Formula; Symmetry; Case; Method; Remark; Result
amorphous In-Zn oxide (In:Zn = 2:1); -; O atom (bonded to 2 In and 1 Zn at 1.99 to 2.09 Å), defect-free, quenched sample 7; DFT (r2SCAN); "such values missed their lab check; a learned potential made the glass"; "quadrupole coupling C_Q of ¹⁷O -2.93 MHz; field-gradient asymmetry η 0.72"
(-111) facet of monoclinic HfO2 with an added HBr loading of 6.9 per nm² on the formerly bare surface; -; recoil ejection of HBr from the surface, kick along the outward normal to the group HBr as a whole, which has no covalent bonds to the surface and whose Br is outermost, 1.31 nm² cell at 0 K; HSE06 on r2SCAN geometries; not checked against measurements; frozen-atom removal energy (to take neutral HBr far away with every atom frozen) 0.28 eV
wurtzite GaN; P63mc; P on N's site next to P on N's site, charge +2, Cs symmetry, local vibrational mode: the 4th highest of 4, in a phonon gap; DFT (r2SCAN); its lab check passed, but had no case like this; harmonic wavenumber 435 cm-1
clean Mo(110); -; band of the antisymmetric W-Cl stretch of Cl bonded to Mo and W (one mode per cell) at the reacting site after the step WCl5 → WCl4* + Cl*, 1.1 nm² cell; rev-vdW-DF2; the product may have lower forms; mean length of the stretching bonds 2.400 Å
Ge(110):F with one F per top Ge; -; etch step H(g) → H (on its neighbour Ge), with the surface's Ge-Ge parted (the first reaction of H• near the Ge-Ge chain bond of (*Ge)(*GeF)2GeF), 1.36 nm² cell; HSE06-D3(BJ)//r2SCAN+rVV10 with a ωB97M-V cluster correction; not checked against measurements; reaction energy (from the separated reactants to the product) -1.32 eV
added helium atom in amorphous WSi2; -; mean over cells, without zero-point energy; PBEsol on rescaled r2SCAN geometries; "not checked against measurements; for H in metallic glasses such barriers are mostly above the measured ones; a learned potential made the glass"; activation energy of permeation (per atom, from He gas) 3.60 eV
hydroxylated α-cristobalite SiO2(101) (single silanols, 4.9 OH/nm²); -; loss peak (mostly the O-H stretch of weakly hydrogen-bonded OH bonded to B) in the infrared difference spectrum (after less before, reacting groups only, field normal to the surface, 20 cm-1 line width) of the step B-O-H* + Hf(NMe2)4 → B-O-Hf(NMe2)3* + HNMe2 (earlier: BCl3 binds at O-H and loses Cl as HCl, then H2O replaces the grafted group's Cl with OH, releasing HCl (twice)), 1.6 nm² cell; r2SCAN+rVV10; "such values missed their lab check in r2SCAN+rVV10; the product may have lower forms"; harmonic wavenumber 3730 cm-1
wurtzite beryllia; -; H_i–H_i, charge 0, C3v symmetry; DFT (r2SCAN); -; "bond length H-H (at the defect) 0.703 Å; net spin moment 0 μB"
(2×1)-reconstructed Si(100) surface with each dimer atom capped by a single F; -; etch step (*Si)2(*SiF)Si• + SF4(g) → (*Si)2(*SiF)SiF + SF3(g) (the dangling bond taking F from SF4), 1.18 nm² cell; r2SCAN+rVV10; not checked against measurements; "adsorption energy before reaction (negative if bound) -0.47 eV; reaction energy (from the separated reactants to the adsorbed products, before desorption) -1.84 eV"
amorphous TiN with one Ti atom replaced by Zn; -; mean over sites; RPBE on r2SCAN geometries; "not checked against measurements; a learned potential made the glass; only 2 sites gave a value; sites were chosen for an easy hop of the host's atom"; binding energy to a neighbouring Ti vacancy (positive if they attract) -0.14 eV
a-GeSe; -; one N2 molecule, at one cell's lowest site, centred 2.8 Å from the nearest atom of the undisturbed glass, closest contact N to Se 2.94 Å; r2SCAN+rVV10; "not checked against measurements; a learned potential made the glass"; "solution energy (from the free gas, negative if bound) 0.29 eV; zero-point correction to the solution energy 0.04 eV"
4H-carborundum; -; Si_C–F_C, 4H polytype, charge 0, C1 symmetry, atom: the defect's F, with 1 Si as neighbours; RPBE at r2SCAN's lattice; -; single-atom (Einstein) wavenumber (stiffest axis, with all other atoms held) 451 cm-1
rutile stannic oxide; -; Ca_Sn defect, charge 0, spin 1, about C2v symmetry, nucleus: Sn with 6 O at 1.96 to 2.14 Å, 2.14 Å from the atom with the most spin, mean of 2 alike; hybrid DFT (HSE06); -; "net spin on the atom (in its Voronoi cell) -0.006 electrons; net s spin on the atom (in its PAW sphere) -0.003 electrons; net p spin on the atom (in its PAW sphere) -0.007 electrons; net d spin on the atom (in its PAW sphere) -0.003 electrons; net f spin on the atom (in its PAW sphere) 0.001 electrons"
alpha-aluminium oxide; -; Ir_Al defect, charge -2, spin 1, about C3 symmetry, nucleus: Ir with 6 O at 2.13 to 2.32 Å, part of the defect and with the most spin; r2SCAN on HSE06 geometries; this charge is never the stable one; net spin on the atom (in its Voronoi cell) 1.515 electrons
O vacancy near the nitrided SiO2/4H-SiC interface (polar faces); -; 0.6 Å into the amorphous SiO2 from interface 2, the C face, (000-1), of 4H-SiC against nitrided SiO2, total charge 0, reaction: Si-C + H2 → Si-H + H-C; r2SCAN + transition-state theory with a kT/h prefactor; "one path at one site in one model; may include a change elsewhere in the stack; not checked against measurements"; "log10 of the zero-point-corrected reverse rate per second (at 125 °C) -15.6; log10 of the zero-point-corrected reverse rate per second (at 400 °C) -3.7"
amorphous indium gallium zinc oxide with an atomic ratio of In:Ga:Zn = 1:1:2; -; Ga atom (bonded to 4 O at 1.81 to 1.88 Å), defect-free, quenched sample 7; HSE06 on r2SCAN geometries; "such values missed their lab check; a learned potential made the glass"; quadrupole coupling C_Q of ⁷¹Ga -8.1 MHz